With r2SCAN+U, we obtain for RbPdCrF6 [Pnma] a magnetic moment of 0.11 Bohr magnetons per atom.

Calculations on Pd6PtAl [Fm-3m] with DFT-PBE yield a magnetic moment of 0.00 Bohr magnetons per atom.

With r2SCAN+rVV10, we obtain for rhombohedral Ta9Te4 [No. 166] a magnetic moment of 0.00 Bohr magnetons per atom.

Calculations on triclinic W3Se2Br12 [No. 2] with r2SCAN+rVV10 yield a magnetic moment of 0.00 Bohr magnetons per atom.

With r2SCAN+rVV10, we obtain for tetragonal Tl2TiBr6 [No. 128] a magnetic moment of 0.00 Bohr magnetons per atom.

Calculations on cubic manganese metagermanate [No. 204] with DFT (r2SCAN) (remark: the magnetic order is undecided) yield a magnetic moment of 0.50 Bohr magnetons per atom.

With DFT-PBE, we obtain for LiNiAlSi [F-43m] a magnetic moment of 0.00 Bohr magnetons per atom.

With DFT (r2SCAN), we obtain for tetragonal Ta3W5MoAs [No. 129] a magnetic moment of 0.00 Bohr magnetons per atom.

With r2SCAN+rVV10, we obtain for trigonal Ca2H3Br [No. 164] a magnetic moment of 0.00 Bohr magnetons per atom.

Calculations on rhombohedral FePdF6 [No. 148] with DFT (r2SCAN) (remark: the magnetic order is undecided) yield a magnetic moment of 0.00 Bohr magnetons per atom.

Calculations on monoclinic Na6Mn5S8 [No. 5] with DFT (r2SCAN) (remark: the magnetic order is undecided) yield a magnetic moment of 0.26 Bohr magnetons per atom.

With HSEsol, we obtain for LaCuSe2 [P21/c] a magnetic moment of 0.00 Bohr magnetons per atom.

Calculations on monoclinic AuIrF8 [No. 5] with DFT (r2SCAN) yield a magnetic moment of 0.00 Bohr magnetons per atom.

Calculations on hexagonal NiMnS2 [No. 186] with DFT (r2SCAN) yield a magnetic moment of 0.75 Bohr magnetons per atom.

Calculations on hexagonal Zr3Ti2Si3 [No. 193] with DFT (r2SCAN) yield a magnetic moment of 0.00 Bohr magnetons per atom.

With DFT (r2SCAN), we obtain for orthorhombic BaSrBe4As4 [No. 65] a magnetic moment of 0.00 Bohr magnetons per atom.